DFT results

According to DD-RSH-CAM, CaCl2 (P-3m1) has a calculated smallest vertical gap relative to the band gap E_g, both from DD-RSH-CAM of 0.00 eV. At the DD-RSH-CAM with spin-orbit coupling level, TlB2F7 (P31) shows a calculated smallest vertical gap relative to the band gap E_g, both from DD-RSH-CAM of 0.10 eV. At the DD-RSH-CAM with spin-orbit coupling level, CsAlS2 (P-43m) shows a calculated smallest vertical gap relative to the band gap E_g, both from DD-RSH-CAM of 0.00 eV. According to DD-RSH-CAM with spin-orbit coupling, Na2LiAs (P63/mmc) has a calculated smallest vertical gap relative to the band gap E_g, both from DD-RSH-CAM of 0.00 eV. According to DD-RSH-CAM with spin-orbit coupling, CsCl-type caesium hydride has a calculated smallest vertical gap relative to the band gap E_g, both from DD-RSH-CAM of 0.00 eV. According to DD-RSH-CAM, B3 aluminum monophosphide has a calculated smallest vertical gap relative to the band gap E_g, both from DD-RSH-CAM of 1.82 eV. At the DD-RSH-CAM with spin-orbit coupling level, defect chalcopyrite zinc indium telluride shows a calculated smallest vertical gap relative to the band gap E_g, both from DD-RSH-CAM of 0.00 eV. At the DD-RSH-CAM with spin-orbit coupling level, CaZn(CO3)2 (R32) shows a calculated smallest vertical gap relative to the band gap E_g, both from DD-RSH-CAM of 0.22 eV. At the DD-RSH-CAM with spin-orbit coupling level, black zinc diphosphide shows a calculated smallest vertical gap relative to the band gap E_g, both from DD-RSH-CAM of 0.00 eV. At the DD-RSH-CAM with spin-orbit coupling level, LiPbBiCl6 (P-6) shows a calculated smallest vertical gap relative to the band gap E_g, both from DD-RSH-CAM of 0.04 eV. At the DD-RSH-CAM with spin-orbit coupling level, NaGeB3 (Cm) shows a calculated smallest vertical gap relative to the band gap E_g, both from DD-RSH-CAM of 0.24 eV. According to DD-RSH-CAM with spin-orbit coupling, Ca3Ga2P4 (Pnnm) has a calculated smallest vertical gap relative to the band gap E_g, both from DD-RSH-CAM of 0.00 eV.